Simulation summary

ωB97X-D3(BJ) run on gaseous Fe(PF3)2⁻, quartet, anion of: bis(trifluorophosphine)iron finished: distance from central Fe to ligand P = 2.080 Å, angle subtended at Fe by two P atoms = 91 °